Simulation summary

Task: estimate the r2SCAN-D4//ωB97X-D3(BJ) result for the gas-phase ion-pair formation e⁻ + mmp → Me2CO⁺ + CH2OMe⁻ (rearranged) + e⁻ (parent molecule: 1-methoxy-2-methyl-2-propoxyl radical) (remark: not checked against measurements).
Answer: thermochemical threshold at 0 K 7.62 eV

Task: estimate the RPBE on r2SCAN geometries result for the recoil ejection of O from the surface of bare amorphous InGaZnO4 (kick along the outward normal to the O atom, which has 1 O-In and 1 O-Ga bonds to the surface and is outermost, 1.16 nm² cell at 0 K) (remark: not checked against measurements; a learned potential made the glass).
Answer: unrelaxed removal energy of neutral O (all atoms fixed) 5.13 eV

Q: What does unimolecular rate theory on PBE0-D3(BJ) give for gaseous ZrI3 (10 Pa in N2 diluent (100 Pa)) (remark: the same calculation in ωB97M-V missed its lab check on main-group rates; a ground state's spin is unsure)?
A: The upper bound on the total one-step unimolecular decomposition rate constant, as log10(k/s⁻¹), at 100 °C is -35.2, the upper bound on the total one-step unimolecular decomposition rate constant, as log10(k/s⁻¹), at 200 °C is -25.1, the upper bound on the total one-step unimolecular decomposition rate constant, as log10(k/s⁻¹), at 300 °C is -18.7 and the upper bound on the total one-step unimolecular decomposition rate constant, as log10(k/s⁻¹), at 400 °C is -14.2.

Task: estimate the ωB97M-V//ωB97X-D3(BJ) result for the gas-phase dissociation TeH(NHMe)⁺ → TeH⁺ + NHMe (remark: not checked against measurements).
Answer: D(0 K) 3.11 eV

Task: estimate the optB88-vdW//rev-vdW-DF2 result for SiCl2F2* → SiClF2* + Cl* on the Si-terminated C54-TiSi2(111) surface (remark: the same calculation in rev-vdW-DF2 missed its lab check).
Answer: forward barrier E_a,fwd, referenced to the adsorbed reactant 0.65 eV and transition-state energy relative to the gas-phase reactant 0.24 eV

Task: estimate the HSE06 hybrid DFT result for the point defect Ca(Al) in alpha-Al2O3 (spin-polarized, total moment 3 μB at charge state +2 and 2 μB at charge state +1) (remark: the spin is unsure; the carrier changes its orbital on the way; from an extrapolated curve; such barriers missed their lab check, and real ones can be far lower).
Answer: activation barrier for capture of a hole at charge +1, Marcus model 0.20 eV

Task: estimate the ωB97M-V//ωB97X-D3(BJ) result for the gas-phase dissociative ionization e⁻ + n-C3F7OCF=CF2 → CF2OCFCF2⁺ + C2F5 + 2 e⁻ (parent molecule: perfluoro(propyl vinyl ether)).
Answer: thermochemical threshold at 0 K 11.86 eV

Q: What does r2SCAN+rVV10//rev-vdW-DF2 give for the reaction Ti(NH)I2* + H* → Ti(NH)I* + HI* on N/Ti-terminated TiN(100) (remark: the same calculation in rev-vdW-DF2 missed its lab check; only an estimate, as no saddle converged; the top lies below the separated reactants or products)?
A: The activation barrier from reactants adsorbed at infinite separation is 2.19 eV.

Task: estimate the transition-state theory on HSE06-D3(BJ)//r2SCAN+rVV10 result for the etch step (*N)3SiF + HF(g) + H2O(g) → (*N)2SiF2 + *NH + H2O(g) (HF breaking the Si-N back bond, with H2O as the proton's relay) on amorphous Si3N4 with 4.3 NH2 and 4.3 NH per nm² (initial bond lengths at one Si site: Si–F 1.59 Å, Si–N 1.73, 1.76, 1.78 Å, cell area 1.16 nm²) (remark: r2SCAN+rVV10 missed its lab check on barriers; its edge-sharing tetrahedra may be unusually reactive; one patch of a glass that a learned potential made; one site of one small amorphous model; the surface is metastable, as it has a lower form).
Answer: log10 of the surface reaction rate constant in s⁻¹ at 25 °C, from the adsorbed state -9.9, log10 of the surface reaction rate constant in s⁻¹ at 250 °C, from the adsorbed state 0.0 and log10 of the surface reaction rate constant in s⁻¹ at 600 °C, from the adsorbed state 5.2

Task: estimate the RPBE//rev-vdW-DF2 result for SiCl adlayer on the Si-terminated Mo5Si3 (110) facet (supercell area of 1.01 nm²) (remark: not checked against measurements).
Answer: average formation energy per adsorbate at a coverage of 1.0 nm⁻², relative to gas-phase SiH4, HCl and H2 -0.98 eV, average formation energy per adsorbate at a coverage of 2.0 nm⁻², relative to gas-phase SiH4, HCl and H2 -0.94 eV, average formation energy per adsorbate at a coverage of 3.0 nm⁻², relative to gas-phase SiH4, HCl and H2 -0.92 eV, average formation energy per adsorbate at a coverage of 4.0 nm⁻², relative to gas-phase SiH4, HCl and H2 -0.89 eV, average formation energy per adsorbate at a coverage of 6.0 nm⁻², relative to gas-phase SiH4, HCl and H2 -0.89 eV and average formation energy per adsorbate at a coverage of 7.0 nm⁻², relative to gas-phase SiH4, HCl and H2 -0.75 eV

Task: estimate the LAK on r2SCAN geometries result for an O atom (bonded to 3 In and 1 Ga at 1.93 to 2.44 Å) in amorphous oxide with a metal composition of In:Ga:Zn = 2:1:1 (quenched sample no. 4, free of defects) (remark: such values missed their lab check; a learned potential made the glass).
Answer: ¹⁷O NMR quadrupolar coupling parameter C_Q -1.71 MHz

Q: What does DLPNO-CCSD(T)/CBS//B3LYP-D4 plus ωB97M-V/SMD solvation with no outer waters give for the aqueous equilibrium [Au(H2O)2]⁺ + SO3²⁻ ⇌ [Au(SO3)(H2O)]⁻ + H2O (ligand, in any protonation state: sulfite) (remark: the same calculation in ωB97M-V/SMD missed its lab check; the method's mean absolute error on like measurements is 9.5 log units)?
A: The common logarithm of the equilibrium binding constant at 25 °C is 33.7.

Q: What does r2SCAN on HSE06 geometries give for the point defect N(i) in 4H-SiC (P63mc) (4H polytype, charge +2, spin 1/2, about Cs symmetry, nucleus: C with 4 Si at 1.84 to 1.90 Å, 3.66 Å from the atom with the most spin, mean of 4 alike)?
A: The atomic spin population (Voronoi partitioning) is 0.025 electrons.

Q: What does rev-vdW-DF2 give for the band of the wag of SiH2 bonded to two Si (mixed with the twist of SiH2 bonded to two Si; one mode per cell) at the reacting site after the step Si2H6(g) → Si2H5* + H* (at the two atoms of one dimer (bare Si and bare Si)) on clean Si(001)-2×1 (2.4 nm² cell) (remark: not checked against measurements; the product may have lower forms)?
A: The IR intensity per cell from the dynamic dipole normal to the surface is 1.4 km/mol.

Task: estimate the ωB97M-V/C-PCM//B3LYP-D4 result for the aqueous cleavage of the Ge-Si bond of GeH2(OH)-SiH3 (a cluster model of SiGe) by HF (3 further explicit waters, etchant at 1 mol/L, an alternative to the lowest path found, associative path) (remark: this method missed its lab check; ωB97M-V's barriers for Ge and SiGe are far above those from measured etch rates).
Answer: free energy of activation ΔG_act (25 °C, max. rise from reactants or any prior minimum) 169.2 kJ/mol

Task: estimate the rev-vdW-DF2 result for the band of the antisymmetric deformation of CH3 bonded to three Ru (the lower in wavenumber of 2 such; one mode per cell) at the reacting site before the step Me* + H* → CH4 (earlier: CH4 dissociates at a bond to H) on clean Ru(0001) surface (1.0 nm² surface cell) (remark: not checked against measurements).
Answer: IR intensity per cell from the dynamic dipole normal to the surface 0.9 km/mol